Simulation summary

We ran DFT (r2SCAN) on CoAu<sub>4</sub>Al<sub>4</sub> (Cmmm) and found that its mass density is 11.13 g/cm^3, its ΔE vs. competing phases is 82 meV/atom, its atomisation energy per atom is 3.96 eV atom⁻¹ and its density of states at the Fermi level is 0.31 per eV per atom.

When molybdenum digermanide (P6<sub>2</sub>22) is calculated with DFT (r2SCAN), the E<sub>f</sub> is -0.06 eV atom⁻¹.

When the (10-10) surface plane of CeB<sub>2</sub> (P6/mmm) is calculated with DFT (r2SCAN), the vacuum work function is 2.12 eV.

When Y<sub>2</sub>Co<sub>2</sub>NiSi (Cmcm) is calculated with DFT (r2SCAN), the E<sub>f</sub> is -0.41 eV atom⁻¹.

We ran DFT (r2SCAN) on the (111) surface plane of MgSiB<sub>2</sub> (P4<sub>2</sub>/mmc) and found that its vacuum work function is 3.94 eV.

We ran DFT (r2SCAN) on Mo<sub>3</sub>S<sub>3</sub>I (R-3) and found that its mass density is 5.80 g/cm^3, its ΔE vs. competing phases is 14 meV/atom and its atomisation energy per atom is 4.59 eV atom⁻¹.

When ZrCl4 (P21/c) is calculated with r²SCAN+rVV10, the weighted surface energy γ̄ (Wulff shape) is 0.16 J/m², the proportion of the equilibrium particle surface occupied by the dominant facet type is 35 %, the Wulff shape flatness is 1.49, the elongation of the equilibrium morphology is 1.49, the sphericity of the equilibrium crystal shape is 0.86 and the formation energy E<sub>f</sub> of 5 nm NPs is -2.107 eV atom⁻¹.

We ran r²SCAN+rVV10 on PbGaF<sub>7</sub> (Imma) and found that its electron density-of-states effective mass is 0.74 m_0, its DOS effective mass m<sub>d</sub>* for holes is 14.70 m_0, its minimum CB to CB+1 separation ΔE<sub>min</sub> around the CBM is 1.06 eV, its smallest principal value of the conduction-band effective mass tensor is 0.71 m_0, its largest principal value of the conduction-band effective mass tensor is 0.83 m_0 and its splitting between the spin-up and spin-down conduction band minima is 0.00 eV.

When CsKAl<sub>6</sub>O<sub>4</sub>N<sub>4</sub> (C222) is calculated with r²SCAN+rVV10, the total magnetic moment per atom is 0.00 μB/atom.

We ran DFT (r2SCAN) on La<sub>5</sub>Si<sub>2</sub>IF (C2/c) and found that its total magnetic moment per atom is 0.00 μB/atom.

When Ag2Ga2Te3S (C2) is calculated with r²SCAN+rVV10, the cell volume per atom is 27.6 A^3/atom.

When quadruple perovskite LaCu<sub>3</sub>V<sub>4</sub>O<sub>12</sub> is calculated with DFT (r2SCAN), the total magnetic moment per atom is 0.10 μB/atom.

We ran DFT (r2SCAN) on Sr2Pa2O7 (Fd-3m) and found that its total magnetic moment per atom is 0.00 μB/atom.

We ran hybrid DFT (HSE06) on AgGaV<sub>2</sub>O<sub>7</sub> (P2<sub>1</sub>/c) and found that its computed energy gap is 4.26 eV.

When NaSr<sub>3</sub>Hf<sub>2</sub>Ta<sub>3</sub>N<sub>10</sub> (C2) is calculated with DFT (r2SCAN), the computed minimum direct energy gap is 1.43 eV.

We ran DFT (r2SCAN) on the (001) surface plane of NbMoO<sub>4</sub> (Pbcn) and found that its surface formation energy is 1.22 J/m².

When In6MoO12 (R-3) is calculated with DFT (r2SCAN), the mass density is 6.94 g/cm^3, the ΔE vs. competing phases is 31 meV/atom and the atomisation energy per atom is 4.71 eV atom⁻¹.

When the (001) surface plane of Ti<sub>3</sub>Cu<sub>4</sub>Sn<sub>4</sub> (P-42m) is calculated with DFT (r2SCAN), the surface formation energy is 1.66 J/m².

When the (010) surface plane of Mg<sub>2</sub>ZnWN<sub>4</sub> (Pmn2<sub>1</sub>) is calculated with r²SCAN+rVV10, the surface formation energy is 1.41 J/m².

When the (001) surface of HgBe4Te5 (P-4m2) is calculated with r²SCAN+rVV10, the surface formation energy is 0.44 J/m².

When the (100) surface plane of FeCoSi<sub>2</sub> (P2<sub>1</sub>) is calculated with RPBE, the H adsorption energy (RPBE) is -0.15 eV, the RPBE adsorption energy of CH<sub>3</sub> is 0.59 eV and the ΔE(*H) − ΔE(*CH<sub>3</sub>) (GGA-RPBE) is -0.74 eV.

When Cu in an interstitial position in pure-silica zeolite A (silicon(IV) oxide) is calculated with the study of a defect (r²SCAN, against HSE06's band edges), the defect formation energy at mid-gap under the most favorable growth conditions is 3.85 eV and the mid-gap formation enthalpy ΔH<sub>f</sub> of the Cu interstitial (Δμ_Cu = 0 relative to the element) is 3.85 eV.

When Li<sub>2</sub>(NH<sub>3</sub>)Te (P3m1) is calculated with vdW-DF3-opt2, the total magnetic moment per atom is 0.00 μB/atom.

We ran TASK on NaBaScMoO<sub>6</sub> (F-43m) and found that its computed energy gap is 2.44 eV.

When Mo4RuOsSi2 (P4mm) (slab: large) is calculated with DFT (r2SCAN), the ΔE_H<sub>2</sub>O* (r2SCAN) is -0.71 eV, the ΔE_NH<sub>3</sub>* (r2SCAN) is -1.05 eV and the r2SCAN adsorption energy difference (H<sub>2</sub>O minus NH<sub>3</sub>) is 0.34 eV.

We ran DFT (r2SCAN) on Hf9N10 (C2/m) and found that its cell volume per atom is 12.0 A^3/atom.

We ran r²SCAN+rVV10 on Hf8ON2 (C2/m) and found that its elongation of the equilibrium morphology is 1.03, its Wulff shape flatness is 1.07, its proportion of the equilibrium particle surface occupied by the dominant facet type is 16 %, its weighted surface energy γ̄ (Wulff shape) is 2.39 J/m², its formation energy E<sub>f</sub> of 5 nm NPs is -0.994 eV atom⁻¹ and its sphericity of the equilibrium crystal shape is 0.95.

When AlHf<sub>3</sub>N<sub>2</sub> (P6<sub>3</sub>/mmc) is calculated with DFT (r2SCAN), the mass density is 11.47 g/cm^3, the ΔE vs. competing phases is 31 meV/atom, the atomisation energy per atom is 6.79 eV atom⁻¹ and the density of states at the Fermi level is 0.28 per eV per atom.

When Y2Zn4ThO4S5 (P-4m2) is calculated with HISS, the computed HISS band gap is 4.01 eV and the computed HISS minimum direct gap minus fundamental gap is 0.00 eV.

We ran r²SCAN+rVV10 on scandium orthovanadate (P-1) and found that its E<sub>f</sub> is -3.17 eV atom⁻¹.

When Ga<sub>2</sub>AlSe<sub>3</sub> (P-31m) (compare: mixture) is calculated with PBEsol against the same mixture relaxed again, the PBEsol energy relative to the mixture of competing phases is 47 meV/atom.

We ran DFT (r2SCAN) on La2AlGeO6 (C2/m) and found that its mass density is 6.55 g/cm^3, its ΔE vs. competing phases is 254 meV/atom, its atomisation energy per atom is 6.19 eV atom⁻¹ and its density of states at the Fermi level is 0.04 per eV per atom.